Computed values

| Compound | System | Theory | Remark | Log10 of the uptake rate on Cu(111) over that on HfO2 (150 °C) | Log10 of the uptake rate on Cu(111) over that on HfO2 (250 °C) | Log10 of the uptake rate on Cu(111) over that on HfO2 (350 °C) |
|---|---|---|---|---|---|---|
| pair of bare Cu(111) and, as its reference, amorphous HfO₂ with 6.7 OH/nm² | initial uptake of HfI4 after the inhibitor 3-hexyne (100 Pa; a full layer wherever it stays), gas-phase precursor at a pressure of 10 Pa | transition-state theory on optB88-vdW//r2SCAN+rVV10 (no better than guessing on published processes) | r2SCAN+rVV10 missed its lab check on sticking probabilities; first steps on ideal surfaces, not a film's selectivity; one patch of a glass that a learned potential made; this approach missed its lab check on selectivity; uptake on Cu(111) is rough; uptake on HfO2 may be too high | 0.0 | 0.0 | -0.8 |